PBEsol+D3(BJ) run on Bi1 Sb1 Te3, sheet, strained +1% along both in-plane axes finished: electron affinity (EA) = 4.33 eV
HSE06@PBE run on I2 Mg1, sheet finished: electron affinity (EA) = 2.33 eV